Computed values

Within HISS+SOC, cubic La4NiPt3Bi4 (space group P-43m, #215) is found to have a formation energy referenced to the F-43m phases of LaNiBi and LaPtBi of 7.439 meV per atom.
La2NiPtBi2 (space group P-4m2) was studied in HISS+SOC, where its formation energy referenced to the F-43m phases of LaNiBi and LaPtBi equals 9.387 meV per atom.
cubic La4Ni3PtBi4 (space group P-43m, #215) was studied in HSE06 (remark: doubtful: it includes the strain energy of another functional's geometry), where its formation energy referenced to the F-43m phases of LaNiBi and LaPtBi equals 8.883 meV per atom.